First-principles data

When orthorhombic MnFePt (Fmm2) is calculated with MACE-MPA-0 (machine-learned potential), the E_form is -0.1 eV atom⁻¹.